Simulation summary

Compound & Space group & Theory & E_f [eV atom⁻¹] \\
\hline
Li3Pd13 & Amm2 & r²SCAN & -0.18 \\
Rb2Sn3O7 & Pnma & r²SCAN & -1.85 \\